We ran RPBE-D3//r2SCAN+rVV10 on hexafluoroacetylacetone (enol) adsorbed on GaN(0001), with OH on three in four of the top Ga atoms and H2O on the rest (non-dissociative adsorption, θ = 0.95 nm⁻²) (remark: not checked against measurements; the slab has an unscreened polarization field; the surface is metastable, as it has a lower form; at best metastable, as a reacted form is lower in r2SCAN+rVV10) and found that its E_ads (negative for stable adsorption) is -0.47 eV. When Cl2 on fluorinated bixbyite Y2O3(111) (3.1 bridging F/nm²) (non-dissociative adsorption, θ = 0.52 nm⁻²) is calculated with r2SCAN+rVV10 (remark: not checked against measurements; partly dissociated, with a bond stretched by over 18%; at best metastable, as a reacted form is lower in r2SCAN+rVV10), the E_ads (negative for stable adsorption) is -0.99 eV. We ran rev-vdW-DF2 on atomically adsorbed fluorine on Cl-covered TaSi2(10-12) (Si-terminated, initial Cl coverage 3.9 per nm²) (in-plane cell area 1.53 nm²) (remark: this method missed its lab check on clean surfaces) and found that its adsorption energy (negative values indicate binding) is -5.34 eV and its adsorption energy difference from the bare surface (positive if weaker) is -0.24 eV. We ran HSE06-D3//r2SCAN+rVV10 on SiH3(NEt2) adsorbed on Si(111), with one H on each top Si atom (non-dissociative adsorption, θ = 0.87 nm⁻²) (remark: not checked against measurements) and found that its E_ads (negative for stable adsorption) is -0.51 eV.